DFT results

Calculations on a short-circuited Ru(0001)/Hf0.5Zr0.5O2(111)/Ru(0001) capacitor with a polar Pca2_1 film (6-cation-layer ordered-alloy film, hcp Ru coherently strained to it, single domain, abrupt interfaces, cubic fluorite as the polarization reference, 1/2 F added at the top contact per cation of the outermost layer, polarized upward) with RPBE on r2SCAN+rVV10 geometries (remark: not checked against measurements) yield a shift of the top interface's electron barrier from the stoichiometric interface's of 0.11 eV.
With r2SCAN+rVV10, we obtain for a short-circuited Mo(110)/Hf0.5Zr0.5O2(001)/Mo(110) capacitor with a polar Pca2_1 film (8-cation-layer ordered-alloy film, bcc-Mo electrodes strained to the film lattice, monodomain, sharp interfaces, P relative to cubic fluorite, topmost cation layer fully substituted with Y, 1/2 O vacancies at the top interface per cation in that layer, P pointing away from the top electrode) (remark: not checked against measurements) a shift of the top interface's electron barrier from the stoichiometric interface's of 1.43 eV.